{"formula": "Al4P3As", "sg": "No. 38", "case": "neutral P vacancy (V_P) (site 1 of 4), supercell size: 32 atoms, reference: pure elements", "xc": "r2SCAN+D4", "remark": "doubtful: it includes the strain energy of another functional's geometry", "defect formation energy [eV]": 4.86}